Simulation summary

[HSE06] NaRbSe in P4/nmm, #129: volume per atom = 31.3 Å³ per atom
[PBEsol] Al2Ga2Eu in I4/mmm, #139, neutral Al vacancy, 25-atom cell, from the pure elements: energy of formation = 0.79 eV
[PET-OMat-S (machine-learned potential)] SnInAu2Ba in I-4m2, #119: volume per atom = 27.3 Å³ per atom
[HSEsol] SnGaZnSb3 in Imm2, #44, neutral Sn antisite on the Ga site, 30-atom cell (remark: doubtful): DOS within ~0.4 eV of E_F = 0.140 states/eV per atom
[vdW-DF2] (010)-oriented CuNi3 surface in C2/m, #12, 7.4 Å film (remark: doubtful: it includes the strain energy of another functional's geometry): surface formation energy = 1.50 J/m2
[r2SCAN] (11-20)-oriented Al3InAs2Sb2 surface in P3m1, #156, 6.4 Å film: ionization potential (IP) = 5.28 eV
[HSE06+D3] TeSe2 in R-3m, #166, atomically thin sheet, 3 layers: mean nearest-neighbor separation = 2.790 angstrom, thickness d from the bottommost to the topmost atom = 15.82 angstrom, average interlayer distance d = 6.273 angstrom
[r2SCAN] (101)-oriented Pd4CoFe surface in P4/mmm, #123, 10.5 Å film: magnetization M = 1.12 μ_B/atom
[HSE06] TiPt4 in Imma, (001) surface, 14.0 Å film: DOS within ~0.2 eV of E_F = 0.521 states/eV per atom
[HSE06] tetragonal PbTiO3 in P4mm, Se substituting for Pb, 1 in 6: calculated electronic gap between occupied and empty levels = 1.816 eV
[HSE06] RhBi2 in P21/c, (010) surface, 13.6 Å film: workfunction = 4.28 eV
[rev-vdW-DF2] Ni2SiO4 spinel, Na substitutional on Si, 1 in 8: calculated electronic gap between occupied and empty levels = 0.000 eV